the H interstitial at the interface of coherently strained Si$_{0.5}$Ge$_{0.5}$ on Si(001) (4.2 Å into the Si0.5Ge0.5 from interface 1, bonded to 2 Si at charge +1, bonded to 1 Si at charge -1) was studied in DFT-HSE06 (remark: one site in one model; shallow levels aren't counted), where its stable charge with the Fermi level at the VBM of Si0.5Ge0.5 equals 1 e and its stable charge with the Fermi level at the CBM of Si0.5Ge0.5 equals -1 e.